Simulation summary

crystal; theory; remark; site-to-site jump frequency per path along the easiest direction at 25 °C [s⁻¹]; site-to-site jump frequency per path along the easiest direction at 100 °C [s⁻¹]; site-to-site jump frequency per path along the easiest direction at 250 °C [s⁻¹]; site-to-site jump frequency per path along the easiest direction at 400 °C [s⁻¹]
single Al adatom on 1.5% biaxially tensile-strained Pt(111); transition-state theory on RPBE with PBEsol's prefactor; not checked against measurements; 6.1e+08; 3.7e+09; 2.9e+10; 9.1e+10